First-principles data

crystal & space group & case & method & remark & result & observed \\
\hline
orthorhombic GaTeF & Pnnm & - & HSE06 & - & theoretical minimum direct band gap 3.05 eV & - \\
trigonal WAl$_{2}$O$_{6}$ & P312 & - & r2SCAN+rVV10 & - & theoretical E$_{g}$ 2.94 eV & - \\
hexagonal Mo$_{6}$KS$_{6}$ & P$\bar{6}$ & - & r2SCAN+rVV10, from the Fermi surface & - & ⟨ħω_p⟩ 1.86 eV & - \\
ZnIn2SnTe4 & P3m1 & - & r2SCAN+rVV10 & - & frequency of the lowest Γ-point optical mode 26 1/cm; ω$_{max}$(Γ) with LO–TO splitting 202 1/cm & - \\
orthorhombic Rb$_{2}$Te$_{5}$ & Cmcm & - & HSE06 & - & theoretical E$_{g}$ 0.66 eV & - \\
orthorhombic indium selenide chloride & Pmmn & - & r2SCAN+rVV10 & - & V/N 25.8 Å^3/atom & - \\
anti-La2O3-type magnesium nitride & - & - & r²SCAN & - & E$_{form}$ -0.77 eV atom⁻¹ & Mg3N2 (Ia-3): formation enthalpy = -110.7 kcal/mol (from heat of explosion of lead azide-metal powder mixtures, explosion calorimetry) \\
triclinic HgAsS$_{3}$ & P$\bar{1}$ & - & HSE06 & - & theoretical minimum direct band gap 2.68 eV & - \\
tetragonal HgTl$_{4}$I$_{4}$Br$_{2}$ & P4/mnc & - & r²SCAN & - & crystal density 6.90 g/cm³; energy above the lowest-energy combination of other phases 8 meV/atom; cohesive energy E$_{c}$ 2.23 eV atom⁻¹ & - \\
tetragonal Zn$_{4}$AuPt$_{3}$ & I4/mmm & - & r²SCAN & - & theoretical E$_{g}$ 0.00 eV & - \\
albite AlNaSi$_{3}$O$_{8}$ & - & - & HSE06 & without LO-TO splitting & highest optical phonon frequency at Γ 1172 1/cm & - \\
monoclinic Na$_{2}$KB$_{3}$O$_{6}$ & Cc & spin-restricted & r²SCAN & - & V/N 12.0 Å^3/atom & - \\
tetragonal lithium tetrafluoronickelate(II) & I4/mmm & compare: mixture & LDA & - & DFT-LDA bandgap E$_{g}$ 1.29 eV & - \\
AuGaO3 & Pmma & - & r2SCAN+rVV10 & - & total magnetic moment per atom 0.00 μB per atom & - \\
hexagonal Bi$_{2}$Li$_{3}$K & P6$_{3}$/mmc & - & HSE06 & - & theoretical E$_{g}$ 0.00 eV & - \\
trigonal RhKSeS & P3m1 & - & GGA-PBE & - & crystal density 4.74 g/cm³; energy above the lowest-energy combination of other phases -16 meV/atom; cohesive energy E$_{c}$ 3.80 eV atom⁻¹ & - \\